Calculations on YSc4N5 (I4/m) with optB88-vdW yield a volume per atom of 12.2 A^3/atom.